Calculations on Al substituting for Sn in AuSnAs in P3m1 (1 in 9) with PBEsol yield a D(E) averaged from about 0.4 eV below to about 0.4 eV above EF of 0.494 states/eV per atom.
With HSE06, we obtain for Ti substituting for Lu in LiLuC2O6 in R-3 (1 in 4) a calculated E_gap (HOMO-LUMO) of 3.162 eV, a total spin magnetic moment of the cell of 1 μ_B and a largest single-site spin moment (m_max) of 0.908 μ_B.
With optB88-vdW, we obtain for the (001) surface of YRuO4 in P21/c (10.8 Å film) (remark: doubtful: it includes the strain energy of another functional's geometry) an E_surf of 1.38 J/m².
Calculations on a (010)-oriented surface of LaHS2 in P2_1/m, No. 11 (d_slab = 13.2 Å) with BLYP (remark: doubtful: it includes the strain energy of another functional's geometry) yield an E_surf of 0.34 J/m².
Calculations on Ge substituting for P (site 4 of 8) in Ga5Al3P8 in Cm (1 in 16) with r2SCAN yield an energy of substitution of 2.01 eV.
Calculations on Ti2Pd5 in C2/c, No. 15 with HSE06 (remark: doubtful: it includes the strain energy of another functional's geometry) yield a formation energy from the elements of -0.68 eV atom⁻¹.
Calculations on Cd on the Ga site (9-fold site) in YPd6Ga4 in P-6m2, No. 187 (substitution level 1/12) with vdW-DF3-opt1 yield a D(E) averaged from about 0.4 eV below to about 0.4 eV above EF of 0.405 states/eV per atom.
With LDA, we obtain for K3ScF6 in C2/m (remark: doubtful) a harmonic average of the effective mass of holes over crystal directions of 7.090 mₑ.
Calculations on a (100)-oriented surface of Ba2ZnBi2 in Cmc2_1, No. 36 (d_slab = 7.3 Å) with r2SCAN yield a conduction band minimum below the vacuum level of 2.81 eV.
With evGW@r²SCAN, we obtain for Mg2C in Fm-3m a calculated largest Eg near the Fermi energy of 1.074 eV and a calculated E_gap (HOMO-LUMO) of 1.074 eV.
Calculations on MoCo2Ni in I-4m2, No. 119 with r2SCAN yield a net magnetization of 0.65 μB per atom.
With optB88-vdW, we obtain for a neutral Ag vacancy in AgSn2TeSe3 in R-3m (28-atom cell, from the pure elements) (remark: doubtful: it includes the strain energy of another functional's geometry) an energy of formation of -0.62 eV.
Calculations on Ca4Ag16BiSb3 in P-43m with HSE06 yield a formation energy from the elements of -0.25 eV atom⁻¹.
Calculations on CuSiO3 in Pmma with PBEsol+SOC (remark: not the ground state) yield a largest single-site spin moment (m_max) of 0.633 μ_B and a maximum absolute local orbital moment of 0.035 μ_B.
With HSE06+D3, we obtain for a two-dimensional (2D) nanosheet of CBiO3 in R-3m, No. 166 (1 monolayer) an average nearest-neighbour interatomic distance of 1.529 angstrom, a vertical distance between the top and bottom atoms of 3.098 angstrom and a unit-cell edge length a of 5.036 angstrom.
Calculations on As on the Se site in a sheet of bismuth selenide bromide (substitution level 1/12) with r2SCAN (remark: doubtful) yield an ionization energy of 6.24 eV.
With r2SCAN, we obtain for a neutral Hf interstitial in Cs2Li2HfSe4 in C222 (36-atom cell, from the pure elements) an energy of formation of 2.15 eV.
With EAM (force field), we obtain for Fe2Ni3Cu in P4/mmm, No. 123 a Voigt–Reuss–Hill shear modulus of 60.09 GPa, a Young's modulus (Voigt–Reuss–Hill average) of 157.6 GPa, an elastic constant C11 of 258.3 GPa, an elastic constant C12 of 41.18 GPa, an elastic constant C13 of 120.2 GPa and an elastic constant C33 of 173.2 GPa.
With BEEF-vdW, we obtain for the (010) surface of BaLa5Sb6 in C2/m (20.8 Å film) (remark: doubtful: it includes the strain energy of another functional's geometry) an E_surf of 0.86 J/m².
Calculations on H on the O site (site 2 of 5) in Ba2TiSnO6 in Pmm2, No. 25 (dopant: H, 4.17%) with PBEsol (remark: doubtful: the moment doesn't fit the electron count, so bands are partly filled on this k-mesh) yield a total spin magnetic moment of the cell of 0.556 μ_B and a largest single-site spin moment (m_max) of 0.132 μ_B.
Calculations on Rb2TlBr3 in Immm, No. 71 with r2SCAN yield a formation energy from the elements of -1.74 eV atom⁻¹.
With LAK, we obtain for Na4MgSi2Se6 in C2, No. 5 (remark: doubtful: it includes the strain energy of another functional's geometry) a formation energy from the elements of -1.08 eV atom⁻¹.
With PBEsol, we obtain for YPt2Ni3 in P6/mmm, No. 191 a V/N of 15.0 Å³/atom.
With N12, we obtain for a neutral Hf antisite on the Ir site in Sc2HfIr2 in P-3m1, No. 164 (45-atom cell, μi = μi(pure element)) (remark: doubtful: it includes the strain energy of another functional's geometry) an energy of formation of 3.91 eV.